| Formula | Symmetry | System | Theory | Remark | Result |
|---|---|---|---|---|---|
| Au | Fm-3m | Ta on Au's site at the top of the slip by 1/6[11-2] on (111) | DFT-r2SCAN | not checked against measurements | segregation energy (on the site nearest the fault plane, negative if bound) 0.123 eV; segregation energy (on the lowest site near the fault, negative if bound) 0.011 eV; change in the fault energy per 1% of sites (estimated for a dilute random solution) 6.8 mJ/m² |
| tungsten silicide (WSi2) | I4/mmm | tantalum on the tungsten sublattice at the (110) stacking fault, with a shift of 1/4[1-11] | DFT-r2SCAN | not checked against measurements | segregation energy (on the site nearest the fault plane, negative if bound) -0.076 eV; segregation energy (on the lowest site near the fault, negative if bound) -0.113 eV |